crystal, system, theory, remark, isotropic hyperfine constant A_iso of ¹¹⁵In [MHz], principal ¹¹⁵In hyperfine coupling constant of least magnitude [MHz], second-strongest principal hyperfine coupling to the indium-115 nucleus [MHz], largest-magnitude eigenvalue of the In-115 hyperfine matrix [MHz]
amorphous InGaZnO4, "In atom (neighbours O at 2.12, 2.15, 2.17, 2.17 and 2.31 Å; nearest metal Zn at 3.09 Å; 4.99 Å from the defect) at an O vacancy (charge +1; the missing O was bonded to 2 In and 1 Ga; nearest metals Ga at 1.9 Å, In at 2.1 Å, In at 3.0 Å, Ga at 3.7 Å and Ga at 3.7 Å)", HSE06 on r²SCAN geometries, not checked against measurements; a learned potential made the glass; it may ionize in a larger cell; this method's Ga and In couplings were 30 to 70% too small in two measured radicals; the isotropic part lacks core polarization; this form is never the stable one in HSE06, 190, 188, 188, 195